Calculated properties

* AlGaSe3 monolayer, α-In2Se3 structure, selenium-aluminum-selenium-gallium-selenium from the bottom, fixed-cell uniform reversal beginning at 4-fold metal down, 6-fold up, s measured as path length over all atoms, polar form with bottom 4-fold metal: r2SCAN+rVV10 (remark: not checked against measurements) height of the middle anion above the metals' mean at s = 0.35 Å 0.32 Å, height of the middle anion above the metals' mean at s = 0.68 Å 0.29 Å, height of the middle anion above the metals' mean at s = 1.02 Å 0.24 Å, height of the middle anion above the metals' mean at s = 1.35 Å 0.17 Å, height of the middle anion above the metals' mean at s = 1.69 Å 0.10 Å, height of the middle anion above the metals' mean at s = 2.11 Å 0.02 Å